First-principles data

Q: What does r2SCAN+rVV10 give for tricarbonyl(trimethylenemethane)ruthenium adsorbed on a full inhibitor layer of 1-octanethiol (bound by OctSH → C8H17S* + ½ H2; 5.6 per nm²) on TiN(100) (clean surface) (surface cell area 1.78 nm²)?
A: The d_min(O_molecule–H_inhibitor) is 2.58 Å, the vertical position of the precursor's Ru atom relative to the topmost non-hydrogen atom of the unperturbed layer, positive above is 3.8 Å and the net Bader charge on the adsorbed molecule is -0.01 e.